Simulation summary

hydroxylated (0001) face of hexagonal La2O3 at an areal OH density of 10.0 nm⁻², reaction O-H* + HfCl4 → O-HfCl3* + HCl, 1.20 nm² cell
functional: HSE06-D3(BJ)//r2SCAN+rVV10
remark: not checked against measurements; other bonds change too; the slab has a lower form; the surface has many forms, and lower ones may exist
final-state energy with products adsorbed, relative to reactants at infinite separation: -2.96 eV
reaction energy including product desorption, relative to the separated reactants: -2.43 eV
product desorption energy: 0.53 eV

non-crystalline SiO2 with 4.1 surface OH groups per square nanometer, reaction [C4H12NSi]* + Ru(dmbd)(CO)3 → [C4H12NSi]Ru(dmbd)(CO)2* + CO (Ru(dmbd)(CO)3 = tricarbonyl(2,3-dimethylbutadiene)ruthenium) at a full inhibitor layer of bis(dimethylamino)dimethylsilane (bound by SiMe2(NMe2)2 + H* → SiC4H12N* + C2H7N; 2.1 per nm²), 1.45 nm² cell
functional: HSE06-D3(BJ)//r2SCAN+rVV10
remark: not checked against measurements; one patch of a glass that a learned potential made; the slab has a lower form
final-state energy with products adsorbed, relative to reactants at infinite separation: 0.52 eV
reaction energy including product desorption, relative to the separated reactants: 0.72 eV

the reaction HCO* → CH* + O* on Pt(111)
functional: optB88-vdW//rev-vdW-DF2
remark: not checked against measurements
reaction energy for separately adsorbed reactants and products: 0.39 eV

CoAl(110), Al/Co-terminated: cyclo[C(CHCH2)CHCHCHCH]* → cyclo[C(CHCH)CHCHCHCH]* + H*
functional: RPBE//rev-vdW-DF2
remark: not checked against measurements
reaction energy for separately adsorbed reactants and products: -0.15 eV

SiHOC(CH3)(CHC(CH3)(O))* → acac* + SiH* on Ni/Si-terminated NiSi(111), acac: acetylacetonate
functional: r2SCAN+rVV10//rev-vdW-DF2
remark: not checked against measurements
reaction energy for separately adsorbed reactants and products: -0.90 eV

elementary step AlFI3* → AlFI2* + I* at the Al/Ir-terminated (110) surface of IrAl
functional: rev-vdW-DF2
remark: this method puts whole depositions too far uphill; a bond is so stretched that an adsorbate may be little more than its pieces
reaction energy for separately adsorbed reactants and products: -0.49 eV

amorphous Al2O3 with 7.2 OH per nm², reaction O-[C4H12NSi]* + MoF6 → O-MoF5* + [C4H12NSi]F at a full inhibitor layer of bis(dimethylamino)dimethylsilane (bound by SiMe2(NMe2)2 + H* → SiC4H12N* + C2H7N; 1.8 per nm²), 1.11 nm² cell
functional: optB88-vdW//r2SCAN+rVV10
remark: not checked against measurements; one patch of a glass that a learned potential made; the slab has a lower form
final-state energy with products adsorbed, relative to reactants at infinite separation: -1.44 eV
reaction energy including product desorption, relative to the separated reactants: -0.53 eV

clean (110) surface of tungsten, reaction HfCp2Me2 → Hf(C5H5)2Me* + Me* (HfCp2Me2 = bis(cyclopentadienyl)dimethylhafnium) at a full inhibitor layer of (dimethylamino)trimethylsilane (bound by SiMe3(NMe2) → SiC5H14N* + ½ H2; 2.0 per nm²), less one molecule per cell,, 1.48 nm² cell
functional: optB88-vdW//r2SCAN+rVV10
remark: not checked against measurements
final-state energy with products adsorbed, relative to reactants at infinite separation: -1.64 eV